Simulation summary

r²SCAN predicts that HfCoPdZn [F$\bar{4}$3m] has a mean Bader basin volume (Hf) of 12.9 Å³, a mean Bader basin volume (Co) of 14.8 Å³, a mean Bader basin volume (Pd) of 19.1 Å³ and a mean Bader basin volume (Zn) of 13.0 Å³. r²SCAN gives CaGa [Pnma] a unscreened plasma energy of free electrons of 2.82 eV, a least unscreened plasma energy over polarisations of 2.69 eV, a lowest plasmon of 11.97 eV, a plasmonic quality −ε1/ε2 at 633 nm of 0.28, a sunlight absorbed by an opaque piece of 46 % and a daylight through a 10 nm film of 37 %. r²SCAN gives magnesium thioaluminate (MgAl$_{2}$S$_{4}$) [Fd$\bar{3}$m] an electron effective mass of 0.41 m_e. r²SCAN gives Fe$_{3}$Co$_{5}$ [Cmmm] (remark: metallic, and in good metals electrons carry most of the heat) a bulk over shear modulus of 1.84, a longitudinal sound speed of 6.37 km/s, a transverse sound speed of 3.58 km/s, a mean sound speed of 3.98 km/s, a Debye temperature of 528 K and a minimum lattice thermal conductivity of 1.5 W/(m K). r2SCAN+U+rVV10 gives Rb4NiSbCl12 [Cmmm] an electron effective mass of 5.60 m_e. r²SCAN gives Sc2Ni6Ga [C2/m] a bulk modulus of 155 GPa. r²SCAN gives SrNi2IrGa4 [R-3m] a resistivity times mean free path along worst axis of 44.4 ×10⁻¹⁶ Ω m². HSE predicts that Ba$_{2}$Bi$_{2}$O$_{2}$S$_{3}$ [C2/m] has a calculated band gap of 2.22 eV.